In-Ga-Zn oxide (amorphous, 3:2:1 metal atomic ratio), O atom (bonded to 2 In, 1 Ga and 1 Zn; to 1 In, 1 Ga and 1 Zn without the defect; 2.74 Å from the defect) at interstitial H (charge -1; as H on metal; nearest metals In at 1.8 Å, In at 2.2 Å, Zn at 2.8 Å, In at 3.2 Å and Ga at 3.4 Å) | HSE06 on r²SCAN geometries (remark: such values missed their lab check; a learned potential made the glass; usually not the lowest form at this charge) | C_Q(¹⁷O): -4.67 MHz
WSSe (S-W-Se upward) atop WSSe (Se-W-S upward) in the stacking halfway from AbA BcB to AbA CaC, biaxial strain ε = -4%, site order: bottom to top, uppercase = anion | rev-vdW-DF2 (remark: not checked against measurements; sensitive to the choice of valence shells) | total energy relative to the AbA BcB configuration: 14.36 meV per unit cell | perpendicular distance between facing atomic planes of neighbouring layers: 3.173 angstrom
elementary step NH<sub>3</sub>* ⟶ NH<sub>2</sub>* + H* on a Ru(10-15) surface precovered with 2,3-dimethylbutadiene at 1.2 nm⁻², 1.69 nm² cell, dmbd: 2,3-dimethylbutadiene | rev-vdW-DF2 (remark: this method missed its lab check on clean surfaces' barriers; any barrier to entering the layer is left out) | E<sub>TS</sub> − E(gas-phase reactant): -0.47 eV
Q³ α-cristobalite SiO<sub>2</sub>(101) surface (4.9 SiOH nm⁻²), band of the antisymmetric C-H stretch of CH3 bonded to O (6 modes per cell) at the reacting site before the step O-Hf(OMe)3* + H2S → O-Hf(OMe)2(SH)* + MeOH (earlier: Hf(OMe)4 monomer binds at O-H and loses OMe as MeOH), lateral cell size 1.6 nm² | r²SCAN+rVV10 | average bond length for the stretching mode: 1.095 angstrom | Cartesian IFC between the bonded atoms in the bond direction: 29.2 eV/Å²
hydroxyl-covered anatase TiO<sub>2</sub>(001) with a terminal OH density of 4.7 × 10¹⁴ cm⁻², N atom (bonded to 2 C and Si, and to Ti of the surface) of intact adsorbed trimethyl(pyrrolidino)silane, θ = 0.78 nm⁻² | HSE06 ΔSCF on r²SCAN+rVV10 geometries (remark: its lab check passed, but had no case like this; the real surface's full reconstruction is left out; at best metastable, as a reacted form is lower) | N 1s BE (vs. E<sub>vac</sub> of the adsorbate-free surface, one-point calibration to experiment): 404.00 eV
antimonselite (antimony triselenide), Cl interstitial defect, Δμ<sub>i</sub> = 0 for all elements, relative to the elemental phases | hybrid DFT (HSE06) (remark: a lower state may be missing; the guest may have taken a host atom's site; not checked against measurements) | formation energy (E<sub>F</sub> = E<sub>g</sub>/2): 0.23 eV | preferred defect charge q with the electron chemical potential at mid-gap: 1 e | formation energy at the VBM for charge state +3: -1.25 eV | formation energy at the VBM for charge state +1: -0.49 eV
ordered Hf<sub>0.5</sub>Zr<sub>0.5</sub>O<sub>2</sub> in Pc, complex of Al incorporated on the Hf sublattice and Si incorporated on the Hf sublattice, polar orthorhombic phase, Hf and Zr in alternate (001) planes, charge 0, spin 1/2, about C1 symmetry, nucleus: O with 2 Hf at 2.04 to 2.13 Å and 1 Zr at 2.15 Å, 4.85 Å from the atom with the most spin | DD-PBE0 on HSE06 geometries (remark: a lower, rearranged state exists) | isotropic ¹⁷O hyperfine constant A<sub>iso</sub>: -3.42 MHz | anisotropic ¹⁷O hyperfine coupling constant b (A∥ = a + 2b): -3.01 MHz | ¹⁷O C<sub>Q</sub>: 1.37 MHz | N↑ − N↓ in the atom's Voronoi cell: 0.017 electrons
amorphous form of ZrSiO<sub>4</sub> | HSE06 on r²SCAN+rVV10 cells (remark: a learned potential made the glass) | calculated band gap measured between the tail-state edges: 5.51 eV
Mo_i in amorphous Ta<sub>3</sub>N<sub>5</sub>, for q = +3, averaged over cells with only the lowest-energy site of each counted | DFT (r2SCAN) (remark: a learned potential made the glass) | QTAIM charge of Mo: 1.90 e | net spin magnetization: 1 μB
CH<sub>2</sub>C(CH)CH<sub>2</sub> on Al/Ru-terminated RuAl(110) | rev-vdW-DF2 (remark: this method missed its lab check) | formation energy relative to CH<sub>4</sub>(g) and H<sub>2</sub>(g): 3.38 eV
(100) surface of molybdenum, initially bare, with 2.5 nitrogen atoms added per square nanometer, recoil ejection of N from the surface, 7.974 eV N recoil perpendicular to and away from the surface, outermost site, 5 N–Mo surface bonds, cell area 0.79 nm², 0 K, one run | r²SCAN molecular dynamics | normal kinetic energy of the N atom at 5.28 fs: 6.64 eV | normal kinetic energy of the N atom at 11.43 fs: 4.21 eV | normal kinetic energy of the N atom at 18.12 fs: 2.21 eV | normal kinetic energy of the N atom at 30 fs: 0.93 eV | normal kinetic energy of the N atom at 46.42 fs: 0.52 eV | normal kinetic energy of the N atom at 68.87 fs: 0.34 eV
zinc-blende gallium arsenide, Ag incorporated on the Ga sublattice, charge -1, spin 1/2, about C1 symmetry, nucleus: As with 4 Ga at 2.45 to 2.47 Å, 3.95 Å from the atom with the most spin | hybrid DFT (HSE06) (remark: sensitive to the k-mesh) | N↑ − N↓ in the atom's Voronoi cell: 0.038 electrons | PAW-sphere s spin population of the atom: 0.001 electrons | site-projected net spin of p character (PAW sphere): 0.022 electrons
atomic N adsorbed on fluorinated rutile GeO2(110), with 5.6 terminal F and 5.6 bridging F per nm², coverage 0.93 per nm² | r²SCAN+rVV10 (remark: at best metastable, as a reacted form is lower in r2SCAN+rVV10) | smallest interatomic distance between non-bonded adsorbate N and surface F atoms: 3.06 angstrom
ordered AlSb<sub>0.75</sub>As<sub>0.25</sub> in P-43m, Co incorporated on the Al sublattice, alloy with ordered site occupancies | DD-RSH-CAM (remark: this method missed its lab check) | highest stable charge state: 0.00 e | lowest thermodynamically stable charge state: -1 e
non-crystalline Ga-Zn oxide of metal composition Ga:Zn = 1:2, Zn atom (with a share of the trapped electrons; neighbours O at 1.96, 2.06 and 2.15 Å; nearest metal Ga at 2.43 Å; 6.21 Å from the defect) at interstitial H (charge -1; as a hydroxyl; nearest metals Ga at 2.3 Å, Zn at 2.4 Å, Zn at 2.6 Å, Zn at 2.7 Å and Zn at 3.0 Å) | r²SCAN ΔSCF (remark: not checked against measurements; a learned potential made the glass; metals trap two of the electrons, and in HSE06 such forms are almost never as stable as charge +1; includes a lasting rearrangement of the glass; without the cell's charged background, about 0.2 eV higher per unit of positive charge) | core-electron binding energy shift ΔCEBE of Zn 2p from the Zn mean in the defect-free film: -0.37 eV
fluorinated α-Al2O3(0001), with 15.3 bridging F per nm², after adsorbing 4.4 HF per nm², reaction HF(g) → HF(surface, split or whole), 1.37 nm² cell | rev-vdW-DF2//r²SCAN+rVV10 (remark: not checked against measurements; a rebuilt layer, which a real surface needn't reach) | ΔE<sub>r</sub> averaged over coverage from 0 to this value: -0.72 eV | coverage-averaged reaction energy, 2.9 nm⁻² → this coverage: -0.84 eV
monolayer MoS<sub>2</sub> decorated with O at 5.7 per nm², recoil ejection of SO2 from the surface, 3.316 eV kick of the SO<sub>2</sub> group as a whole away from the surface along its normal, attached through 2 S-O and 1 S-Mo bonds, S 1.18 Å below the topmost atom, 1.40 nm² cell at 0 K, one trajectory, fragment = kicked atoms with any co-departing ligands, minus dropped ones | r²SCAN molecular dynamics (remark: may be off, as the trajectory didn't conserve energy well) | fragment magnetic moment from atomic-sphere integration, t = 18.86 fs: 0.00 μB | fragment magnetic moment from atomic-sphere integration, t = 51.03 fs: 0.00 μB | fragment magnetic moment from atomic-sphere integration, t = 102.03 fs: 0.00 μB | fragment magnetic moment from atomic-sphere integration, t = 153.03 fs: 0.00 μB
rhodium silicide in Pnma, single additional Na atom, on a Si site, having kicked out the Si atom | DFT (r2SCAN) | q<sub>Bader</sub>(Na): 0.75 e | local magnetic moment on Na: 0 μB | defect relaxation volume: 19.7 Å³ | minimum Na-Si distance: 2.39 angstrom | minimum Na-Rh distance: 2.40 angstrom
rutile SnO2 in P42/mnm, F on O's site next to In on Sn's site, in its lowest form at each charge | hybrid DFT (HSE06) (remark: the supercell may bias an open shell's anisotropy; not checked against measurements) | ΔE<sub>f</sub> (q = +1, E<sub>F</sub> = E<sub>VBM</sub>) at a hydrostatic volume change ΔV/V<sub>0</sub> = -1.5%: 110 meV | ΔE<sub>f</sub> (q = +1, E<sub>F</sub> = E<sub>VBM</sub>) at a hydrostatic volume change ΔV/V<sub>0</sub> = +1.5%: -111 meV | change in defect formation energy at -2% biaxial strain in the (001) plane for charge state +1, with the Fermi level at the VBM: 139 meV | change in defect formation energy at +2% biaxial strain in the (001) plane for charge state +1, with the Fermi level at the VBM: -161 meV | ΔE^f (q = +1, E<sub>F</sub> = E<sub>v</sub>, σ ∥ [100], ε = -1%): 12 meV | ΔE^f (q = +1, E<sub>F</sub> = E<sub>v</sub>, σ ∥ [100], ε = +1%): -21 meV
transition state of the gas-phase protolysis TaCp(CO)4 + CH3OH → Ta(CH3O)(CO)4 + CpH, singlet pathway | ωB97X-D3(BJ) | bond-forming H···C distance: 1.30 angstrom | MBO of the forming H–C bond: 0.58
amorphous Ga-Zn oxide (Ga:Zn = 5:1), O atom (bonded to 2 Ga and 1 Zn; 3.92 Å from the defect) at an O vacancy (charge 0; the missing O was bonded to 3 Ga; nearest metals Ga at 1.5 Å, Ga at 1.7 Å, Ga at 2.4 Å, Ga at 3.1 Å and Ga at 3.4 Å) | LAK on r²SCAN geometries (remark: such values missed their lab check; a learned potential made the glass) | C_Q(¹⁷O): 4.85 MHz
monoclinic hafnia, complex of Sn incorporated on the Hf sublattice and Sr incorporated on the Hf sublattice, energetically preferred configuration in each charge state | hybrid DFT (HSE06) (remark: not checked against measurements) | trace of the relaxation volume tensor for q = -2, E<sub>F</sub> at the VBM: 15.7 Å³ | relaxation volume of the defect with charge -2, electron chemical potential at the CBM: 15.6 Å³ | linear strain dependence of the formation energy under in-plane biaxial tension on (001), defect charge -2, Fermi level pinned at the valence band edge: -285 meV/% | rate of change of formation energy with axial tensile strain, stress applied along [100] only, charge -2, electron chemical potential at the valence band maximum: -169 meV/%
reaction AlI3* → AlI2* + I* on Al-terminated γ-TiAl(110) precovered with 8.8 CH3 per nm², simulation cell of 1.37 nm² in the surface plane | optB88-vdW//rev-vdW-DF2 (remark: the same calculation in rev-vdW-DF2 missed its lab check on clean surfaces' barriers; the layer has a lower arrangement that the search missed; the barrier may be too high, as the path starts above the reactants' lowest state; the saddle has no imaginary mode on a rigid slab; the surface itself rearranges; the search may have missed a lower arrangement of the layer; may include a further rebuilding of the surface; the layer is metastable; the clean surface's value is doubtful) | transition-state energy relative to that on the clean surface, both referenced to the gas phase: 2.24 eV
monoclinic ZrO2 in P21/c, C on O's site next to Ge on Zr's site, charge -2, at a 4-fold site of O, C1 symmetry, atom: the defect's C, with 1 Ge, 3 Zr and 2 O as neighbours | PBEsol at r²SCAN's lattice | highest single-atom vibrational wavenumber with all other atoms frozen: 738 1/cm